First-principles data

* B2 nickel monoaluminide, Nb_Al: RPBE (remark: not checked against measurements) trace of the relaxation volume tensor 6.9 Å^3, formation energy sensitivity to equibiaxial tensile strain in the (001) plane, ∂E_form/∂ε -44 meV/%, slope of defect formation energy vs. axial tensile strain, uniaxial stress in the [100] direction -13 meV/%
* solid Zn4(OCH2tBu)4(Et)4, molecular crystal, space group P42/n, 2 formula units per primitive cell: r2SCAN-D4//rev-vdW-DF2 (remark: the same calculation in rev-vdW-DF2 missed its lab check on differences between like compounds; melting and decomposition are ignored; this method overstates metal-organics' vapor pressures, on average over tenfold; a very soft mode may overstate the entropy and pressure) log10 VP (Pa, 25 °C) -7.8, log10 VP (Pa, 175 °C) 1.1, log10 VP (Pa, 225 °C) 2.8, log10 VP (Pa, 275 °C) 4.2, subl. temp. (VP = 1 mmHg) 477 K
* reaction 2 IrCp(CO)2(g) + 11 AlH3(N(CH3)3)(g) → Ir2Al9(s) + 2 AlCp(g) + 11 N(CH3)3(g) + 4 CO(g) + 33/2 H2(g): optB88-vdW//rev-vdW-DF2 (remark: this method missed its lab check, putting depositions too far uphill) reaction energy from total electronic energies -0.17 eV, Gibbs free energy of reaction at 200 °C and 1 bar partial pressure of each gas -13.04 eV, Gibbs free energy of reaction at 300 °C and 1 bar partial pressure of each gas -15.52 eV, Gibbs free energy of reaction at 400 °C and 1 bar partial pressure of each gas -18.01 eV
* cubic diindium trioxide, (V_In + Zn_In) complex, in the lowest form on its migration path: r2SCAN (remark: the pair may not be bound; a rival form or path lies close; an unsure charge correction; not checked against measurements) relaxation volume in charge state -4 with the Fermi level at the valence band maximum 7.3 Å^3, relaxation volume for q = -4, EF at the CBM -14.3 Å^3
* gas-phase bond cleavage in BCl2Br⁻ yielding BClBr + Cl⁻: ωB97M-V//ωB97X-D3(BJ) (remark: not checked against measurements) D(0 K) 2.10 eV
* the reactant complex of the gas-phase reaction MoOF4 + HOSiH2OSiH2OH → Mo(OSiH2OSiH2OH)(OH)F4, singlet; path: proton relay through the neighboring OH; second reactant: a molecular model of a pair of neighbouring silanols; surface modeled: silica: ωB97X-D3(BJ) entropy relative to the separated reactants at 298 K and 1 bar -178.0 J/(mol K), sum of Hirshfeld charges on the atoms of the first reactant -0.07 e
* 4-atom copper cluster on the (111) surface of copper, unreacted with the surface: r2SCAN+rVV10 (remark: this method missed its lab check) energy of the heaped or upright form less the flat-lying form 0.76 eV
* Mo substituting for Al at the Σ3 (112)[1-10] symmetric tilt grain boundary in CsCl-type RhAl, most stable site, one solute atom per 0.87 nm²: r2SCAN closest Mo-Rh separation at the solute atom 2.56 Å, closest Mo-Al separation at the solute atom 2.58 Å, Mo solute charge from Bader analysis 0.42 e, Hirshfeld-projected local moment on the Mo impurity atom 1.22 μB, Voronoi atomic volume of segregated Mo 14.4 Å^3
* hydroxylated MgO(111), with 13.1 bridging OH per nm², band of the antisymmetric C-H stretch of CH3 bonded to Si (6 modes per cell) at the reacting site after the step O-H* + SiMe3(NMe2) → O-SiMe3* + HNMe2, 0.9 nm² cell: PBEsol (remark: such values missed their lab check in r2SCAN+rVV10; the product may have lower forms) harmonic band position averaged over modes with intensities as weights 3017 cm-1
* α-cristobalite SiO2(101) with a single-silanol density of 4.9 nm⁻², band of the symmetric C-H stretch of CH3 bonded to N (4 modes per cell) at the reacting site after the step O-H* + SiMe2(NMe2)2 → O-SiMe(NMe2)2* + CH4, 1.6 nm² cell: PBEsol (remark: such values missed their lab check in r2SCAN+rVV10; the product may have lower forms) harmonic band position averaged over modes with intensities as weights 2890 cm-1
* the reaction HCOOH* → HCOO* + H* on Mo(110) precovered with 8.9 Cl per nm², 1.12 nm² cell: r2SCAN+rVV10//rev-vdW-DF2 (remark: the same calculation in rev-vdW-DF2 missed its lab check on clean surfaces' barriers; the layer rearranges into a higher form than its reference, and a lower one may exist; it binds differently on the clean surface) change in transition-state energy from the clean surface, with both energies relative to the gas 1.37 eV
* clean Si0.25Ge0.75(001)-2×1, band of the antisymmetric Si-H stretch of SiH3 bonded to Si (one mode per cell) at the reacting site after the step SiH4(g) → SiH3* + H* (at the two atoms of one dimer (bare Si and bare Si)), 2.5 nm² cell: PBEsol (remark: not checked against measurements; the product may have lower forms) IR intensity per cell with the field normal to the surface 0.8 km/mol
* InGaZnO4 (amorphous), Zn atom (neighbours O at 1.91, 1.99, 2.04 and 2.13 Å; nearest metal Ga at 2.91 Å; 2.12 Å from the defect) at an O vacancy (charge +2; the missing O was bonded to 2 In and 2 Zn; nearest metals Zn at 2.1 Å, In at 2.3 Å, In at 2.4 Å, Zn at 2.6 Å and Ga at 3.2 Å): r2SCAN (remark: not checked against measurements; a learned potential made the glass; without the cell's charged background, about 0.2 eV higher per unit of positive charge; with the core hole its sign may differ) initial-state ΔBE(Zn 1s) vs. the Zn mean in the defect-free film 0.52 eV, initial-state chemical shift of the Zn 1s XPS binding energy from the same atom's defect-free value 0.81 eV
* gas-phase ion-pair formation e⁻ + BCl2(NMe3) → BCl2⁻ + NMe3⁺ + e⁻: PBE0-D3(BJ)//ωB97X-D3(BJ) (remark: not checked against measurements) 0 K thermochemical threshold energy 7.86 eV
* a-In–Ga–Zn–O with cation ratio In:Ga:Zn = 5:1:3, O atom (bonded to 2 In and 2 Zn; 2.70 Å from the defect) at interstitial H (charge -1; as H on metal; nearest metals Zn at 1.7 Å, In at 2.0 Å, In at 3.0 Å, Zn at 3.1 Å and In at 3.5 Å): HSE06 on r2SCAN geometries (remark: such values missed their lab check; a learned potential made the glass; usually not the lowest form at this charge) ¹⁷O C_Q 3.74 MHz
* AB-type thermal ALD of Rh on Rh(111) (A = CpRh(CO)2, B = N2H4), doses: 10 Pa for 2 s then 100 Pa for 10 s, with 5 s purges: a mean-field microkinetic model on rev-vdW-DF2 (worse than guessing on published processes) (remark: this model missed its lab check; the model has no sink for the precursor's carbon, so any that stays limits growth; rests on which adsorbates are assumed to crowd each other; the precursor may go on decomposing, so the real window may end far lower; the film may be impure; near this end, the cycles swing, perhaps falsely, and their mean is taken) bottom of the ALD process temperature window, scan of 50–400 °C 375 °C
* reaction Ni(acac)2(g) + Si2H6(g) → NiSi2(s) + 3 C2H2(g) + 4 CO(g) + 7 H2(g), acac: acetylacetonate: ωB97M(2) with measured sublimation enthalpies and rev-vdW-DF2's formation energy of the solid (remark: the same calculation in ωB97M-V missed its lab check) enthalpy change of the reaction at 298 K 9.29 eV
* Mo(NH3) adsorbed on the Mo/N-terminated (001) surface of β-Mo2N: optB88-vdW//rev-vdW-DF2 (remark: the same calculation in rev-vdW-DF2 missed its lab check) ΔEf vs. Mo(s) and NH3(g) 0.57 eV
* isolated slab with 8 metal-atom layers built from bulk P21/c ZrO2 in the (-101) orientation, with 1 HCl taken up on each face per 35 Å² cell: one-shot HSE06 on r2SCAN+rVV10 orbitals and geometries (remark: not checked against measurements; sensitive to the arrangement of H) ionization energy shift with respect to the bare film (referenced to the bulk band edge, average of both faces) 1.47 eV
* gas-phase reaction Zr(MeCp)(NMe2)3 → Zr(MeCp)H(NMe2)2 + MeN=CH2: CCSD(T)//PBE0-D3(BJ) (remark: not checked against measurements; the saddle lies below the separated products) single-step barrier height in enthalpy at 298 K 174.0 kJ/mol
* aqueous half-reaction [Fe(C6H5N3)(H2O)5]³⁺ + e⁻ ⇌ [Fe(C6H5N3)(H2O)5]²⁺, ligand, in any protonation state: benzotriazole: PBE0-D3(BJ)/SMD//B3LYP-D4 with no outer waters and a literature proton hydration energy (remark: the same calculation in ωB97M-V/SMD missed its lab check; the method's mean absolute error on like measurements is 0.38 V) standard-state reduction potential referenced to SHE 1.63 V
* gaseous TaI⁺, cation of: tantalum monoiodide: ωB97M-V//ωB97X-D3(BJ) lowest-energy spin multiplicity 4
* (001)-oriented polar orthorhombic Hf0.5Zr0.5O2 film (space group Pca2_1) between two short-circuited RuAl(110) electrodes, 8 cation planes thick, ordered alloy, CsCl-type RuAl strained to fit the film, abrupt single-domain model, polarization counted from cubic fluorite, polarized from bottom to top, with one O vacancy in the outermost layer at the top interface, one per 79 Å², neutral cell, planes counted from the interface that the polarization points away from: r2SCAN+rVV10 (remark: not checked against measurements) average Bader charge of the cations in cation plane 1 2.49 e, average Bader charge of the cations in cation plane 2 2.67 e, average Bader charge of the cations in cation plane 3 2.67 e, average Bader charge of the cations in cation plane 4 2.67 e, average Bader charge of the cations in cation plane 5 2.67 e, average Bader charge of the cations in cation plane 6 2.67 e
* reaction H2* → 2 H* on N-terminated ε-TaN(10-11): RPBE//rev-vdW-DF2 (remark: it probably has a faster way to split; no saddle, as the path falls straight to the products; a reactant or product has no intact minimum) maximum energy along the proposed reaction path, relative to the gas-phase reactant -0.36 eV
* sinoite (disilicon dinitride oxide), (H_i + N_O) complex, charge -1, spin 1/2, about Cs symmetry, nucleus: O with 2 Si at 1.62 Å, 3.44 Å from the atom with the most spin: r2SCAN on HSE06 geometries (remark: this charge is never the stable one) ¹⁷O NQCC -5.09 MHz, Voronoi spin population of the atom 0.064 electrons
* aqueous reaction CH3C(O)OOH + H15FOSi10 (SMILES O[Si]1(F)[SiH]2[SiH2][SiH]3[SiH2][SiH]([SiH2]2)[SiH2][SiH]1[SiH2]3) → CH3COOH + H15FO2Si10 (SMILES O[Si]1(F)O[SiH]2[SiH2][SiH]3[SiH2][SiH]([SiH2]2)[SiH2][SiH]1[SiH2]3), undissociated molecules at 1 mol/L in pure water, no explicit solvent: r2SCAN-D4/SMD//B3LYP-D4 (remark: checked against only a few measurements) Gibbs free energy of reaction at 25 °C -502.1 kJ/mol
* transition state for the gas-phase ligand-exchange reaction MoO2I2 + SiH(CH3)3 → MoH(O)2I + SiI(CH3)3, singlet path: ωB97X-D3(BJ) imaginary frequency ν‡ (absolute value) 154 cm-1, bond length d_Mo–Si of the additional bond between the two reacting species 3.31 Å, Mayer bond order of the additional Mo–Si bond between the two reactants 0.16, sum of Hirshfeld charges on the atoms of the first reactant -0.16 e
* substitutional Ti on an Ga site near the amorphous Al2O3/amorphous InGaZnO4 interface, 2.2 Å into the amorphous InGaZnO4 from interface 1: r2SCAN (remark: one site in one model; shallow levels aren't counted) charge state stable throughout the band gap of amorphous InGaZnO4 1 e
* 3C-carborundum [F-43m], Re_C: r2SCAN (remark: the spin is unsure) number of unpaired electrons (q = +3) 0.0, number of unpaired electrons (q = +2) 1, number of unpaired electrons (q = +1) 2, number of unpaired electrons (q = 0) 1, local magnetic moment on the Re atom in charge state +2, within its PAW sphere 0.60 μB, local magnetic moment on the Re atom in charge state +1, within its PAW sphere 1.20 μB
* tetragonal copper dialuminide [I4/mcm], V_Cu: r2SCAN relaxation volume V_rel calculated with a supercell of 96 lattice sites -5.7 Å^3
* AlMe3 adsorbed on bare rutile SnO2(110), coverage 0.78 per nm², intact: rev-vdW-DF2//r2SCAN+rVV10 (remark: not checked against measurements; the gap nearly closes, so it's sensitive to the cell and method; depends on the slab's thickness; at best metastable, as a reacted form is lower in r2SCAN+rVV10) ΔE_ads relative to ½ Al2(CH3)6(g) -1.18 eV
* Ga vacancy near the interface of Al2O3 on GaN(0001), 6.1 Å into the GaN from interface 1, the Ga face, (0001), of GaN against Al2O3, at a site bonded to 4 N: TASK (remark: one site in one model; one charge is only metastable; the defect moves or rebonds away from this site; the same calculation in HSE06 missed its lab check) (+4/+3) charge transition level above the VBM of GaN -0.67 eV